Rb₅Fe₂O₃Br₅ (space group R3̄m, no. 166) by r²SCAN+rVV10 → magnetic moment 0.00 μB/atom
LiMnAlF₆ (space group P312, no. 149), double counting: following, kelvin: 600 by PBEsol+DMFT at 600 K, paramagnetic → gap of the paramagnet by DMFT 7.9 eV, paramagnet's largest lasting local moment along one axis by DMFT 4.9 μB, largest instantaneous local moment along one axis by DMFT 4.94 μB
LiCuO (space group I4/mmm, no. 139) by HSE06 → computed band gap 2.29 eV
NaPrSe₂ (space group R3̄m, no. 166) by G0W0@r²SCAN (remark: 4f levels left out) → least direct gap by G0W0 from r2SCAN 4.00 eV, excess of the least direct gap over the band gap by G0W0 from r2SCAN 0.68 eV